Computed values

- a-GaZnO (Ga:Zn = 5:1), O atom (bonded to 3 Ga; 3.28 Å from the defect) at an O vacancy (charge 0; the missing O was bonded to 3 Ga; nearest metals Ga at 1.5 Å, Ga at 1.5 Å, Ga at 2.0 Å, Ga at 3.2 Å and Zn at 3.3 Å): HSE06 on r²SCAN geometries (remark: such values missed their lab check; a learned potential made the glass) oxygen-17 quadrupolar coupling C_Q 5.27 MHz
- a-InZnO (In:Zn = 1:1), O atom (bonded to 2 In and 1 Zn; 2.14 Å from the defect) at interstitial H (charge -1; as a hydroxyl; nearest metals Zn at 2.3 Å, Zn at 2.5 Å, In at 2.8 Å, Zn at 3.3 Å and In at 3.3 Å): LAK on r²SCAN geometries (remark: such values missed their lab check; a learned potential made the glass; it may ionize in a larger cell; metals trap two of the electrons, and in HSE06 such forms are almost never as stable as charge +1) oxygen-17 quadrupolar coupling C_Q 5.26 MHz
- amorphous 1:4:1 indium-gallium-zinc oxide, O atom (bonded to 2 Ga and 1 Zn; 1.61 Å from the defect) at interstitial H (charge +1; as a hydroxyl; nearest metals Zn at 2.5 Å, Ga at 2.5 Å, Ga at 2.6 Å, Zn at 2.6 Å and Ga at 2.7 Å): HSE06 on r²SCAN geometries (remark: such values missed their lab check; a learned potential made the glass) oxygen-17 quadrupolar coupling C_Q 4.27 MHz
- amorphous 1:1:4 indium-gallium-zinc oxide, O atom (bonded to 4 Zn; 2.91 Å from the defect) at interstitial H (charge -1; as H on metal; nearest metals Zn at 1.8 Å, Ga at 1.8 Å, Zn at 2.2 Å, Zn at 2.5 Å and Zn at 2.7 Å): HSE06 on r²SCAN geometries (remark: such values missed their lab check; a learned potential made the glass; usually not the lowest form at this charge) oxygen-17 quadrupolar coupling C_Q 1.81 MHz
- amorphous In-Ga-Zn oxide (In:Ga:Zn = 2:1:3), O atom (bonded to 2 In, 1 Ga and 1 Zn; 3.56 Å from the defect) at an O vacancy (charge 0; the missing O was bonded to 1 In and 2 Zn; nearest metals Zn at 1.2 Å, In at 1.8 Å, Zn at 2.5 Å, Zn at 3.3 Å and Zn at 3.3 Å): r²SCAN (remark: such values missed their lab check; a learned potential made the glass) oxygen-17 quadrupolar coupling C_Q 1.94 MHz, EFG tensor asymmetry 0.69
- amorphous 1:3:6 indium-gallium-zinc oxide, O atom (bonded to 1 In, 2 Ga and 1 Zn at 1.87 to 2.28 Å), quenched structure 6, no defects: r²SCAN (remark: such values missed their lab check; a learned potential made the glass) oxygen-17 quadrupolar coupling C_Q -1.69 MHz, EFG tensor asymmetry 0.83
- In2O3 in the amorphous phase, O atom (bonded to 3 In; 1.90 Å from the defect) at interstitial H (charge +1; as a hydroxyl; nearest metals In at 2.4 Å, In at 2.7 Å, In at 2.7 Å, In at 2.8 Å and In at 2.8 Å): r²SCAN (remark: such values missed their lab check; a learned potential made the glass) oxygen-17 quadrupolar coupling C_Q 4.09 MHz, EFG tensor asymmetry 0.38
- a-GaZnO (Ga:Zn = 1:2), O atom (bonded to 3 Ga; 3.97 Å from the defect) at an O vacancy with one H 2.6 Å away (charge -1; as H on metal; the missing O was bonded to 4 Zn; the metals nearest to the vacant site are Zn at 1.5 Å, Zn at 1.6 Å, Zn at 1.8 Å, Zn at 2.1 Å and Zn at 3.5 Å): HSE06 on r²SCAN geometries (remark: such values missed their lab check; a learned potential made the glass; metals trap two of the electrons, and in HSE06 such forms are almost never as stable as charge +1) oxygen-17 quadrupolar coupling C_Q 5.04 MHz
- a-InZnO (In:Zn = 2:1), O atom (bonded to 2 In and 2 Zn at 2.02 to 2.13 Å), quenched structure 6, no defects: r²SCAN (remark: such values missed their lab check; a learned potential made the glass) oxygen-17 quadrupolar coupling C_Q -2.92 MHz, EFG tensor asymmetry 0.66
- amorphous In-Ga-Zn oxide (In:Ga:Zn = 2:3:1), O atom (neighbours Ga at 1.82 Å (which has 4 O), Ga at 1.86 Å (4 O), Zn at 1.91 Å (3 O); 3.62 Å from the defect) at an O vacancy (charge 0; the missing O was bonded to 2 Ga and 1 Zn; nearest metals Ga at 0.9 Å, Ga at 2.0 Å, Zn at 2.2 Å, Zn at 2.9 Å and Ga at 3.2 Å): HSE06 on r²SCAN geometries (remark: such values missed their lab check; a learned potential made the glass; includes a lasting rearrangement of the glass) oxygen-17 quadrupolar coupling C_Q 5.55 MHz, EFG tensor asymmetry 0.57
- a-InGaO (In:Ga = 1:2), O atom (bonded to 2 In and 1 Ga; 2.51 Å from the defect) at interstitial H (charge +1; as a hydroxyl; nearest metals Ga at 2.3 Å, In at 2.6 Å, In at 2.6 Å, Ga at 2.7 Å and Ga at 2.7 Å): r²SCAN (remark: such values missed their lab check; a learned potential made the glass) oxygen-17 quadrupolar coupling C_Q 5.37 MHz, EFG tensor asymmetry 0.36
- amorphous 5:1:3 indium-gallium-zinc oxide, O atom (bonded to 1 Ga and 3 Zn; 2.57 Å from the defect) at interstitial H (charge -1; as H on metal; nearest metals Zn at 1.7 Å, In at 1.9 Å, Zn at 2.5 Å, Ga at 2.9 Å and In at 3.2 Å): HSE06 on r²SCAN geometries (remark: such values missed their lab check; a learned potential made the glass; usually not the lowest form at this charge) oxygen-17 quadrupolar coupling C_Q 2.40 MHz